Simulation summary

HSE06+rVV10 on r2SCAN+rVV10 geometries run on single Pb atom on free-standing monolayer 1H-MoSe2 with a V_MoSe3 vacancy complex (one Mo and three neighbouring Se, cut from the upper face) (remark: not checked against measurements; assumes that the spin changes freely; leaving the opening costs more) finished: barrier to pass through the sheet from where it lands (from above) = 1.09 eV, barrier to pass through the sheet from where it lands (from below) = 1.04 eV
r2SCAN+rVV10 run on lone Sr adatom on a suspended 1H-MoS2 sheet, one layer thick, where the three S columns around one ring are vacant (remark: not checked against measurements) finished: barrier to pass through the sheet from where it lands = 4.69 eV
r2SCAN+rVV10 run on single Sb atom on unsupported 1H-phase MoTe2 monolayer with one Mo atom removed (remark: not checked against measurements; a trap on the path costs more to leave; leaving the opening costs more) finished: barrier to pass through the sheet from where it lands = 0.97 eV
r2SCAN+rVV10 run on one Nb adatom on free-standing monolayer 1T-PtSe2 with one Pt vacancy (remark: not checked against measurements; may not be converged; a trap on the path costs more to leave; from below, a trap on the path costs more to leave) finished: barrier to pass through the sheet from where it lands (from above) = 0.38 eV, barrier to pass through the sheet from where it lands (from below) = 4.09 eV
rev-vdW-DF2 on r2SCAN+rVV10 geometries run on one B atom on free-standing monolayer H-phase MoS2 with a single S → O substitution in the upper S layer (remark: r2SCAN+rVV10 missed the one such barrier measured; bonds of the sheet break open; a trap on the path costs more to leave; only between two bound sites, not for getting free; partly strain, at r2SCAN+rVV10's lattice constant) finished: barrier to pass through the sheet from where it lands (from above) = 1.30 eV, barrier to pass through the sheet from where it lands (from below) = 1.38 eV
rev-vdW-DF2 on r2SCAN+rVV10 geometries run on Nb adatom on a free-standing GaSe monolayer containing a single top-layer Se vacancy (remark: not checked against measurements; a trap on the path costs more to leave; from below, a trap on the path costs more to leave; assumes that the spin changes freely; leaving the opening costs more; this method shows no barrier at that structure) finished: barrier to pass through the sheet from where it lands (from below) = -0.15 eV